Calculated properties

Within optB88-vdW, the (010) surface of Al2AsSb [R-3m] (7.6 Å film) is found to have a theoretical VBM–CBM gap of 0.00 eV.

Within RS-DDH, Ba2AsH [P4/nmm] is found to have a theoretical VBM–CBM gap of 1.26 eV.

Within DFT-HSE06, Au2Sr2Sb [Immm] is found to have a theoretical VBM–CBM gap of 0.00 eV.

HfTe [P4/nmm] was studied in rVV10, where its theoretical VBM–CBM gap equals 0.00 eV.

Within DFT-HSE06, Rh3Ir [I4/mmm] is found to have a theoretical VBM–CBM gap of 0.00 eV.

The (100) surface of SrMnSi [P4/nmm] (3.9 Å film) was studied in PBEsol+DMFT, where its theoretical VBM–CBM gap equals 0.00 eV.

A 2D slab of MoTaSe4 [Cm] (2-layer stack) was studied in r²SCAN+SOC (remark: doubtful: the gap is so narrow that the bands may be crossed or inverted), where its theoretical VBM–CBM gap equals 0.04 eV.

Within DFT-HSE06, a (010)-oriented surface of GaZn2LaGe [Imm2] (4.3 Å thick film) is found to have a theoretical VBM–CBM gap of 0.00 eV.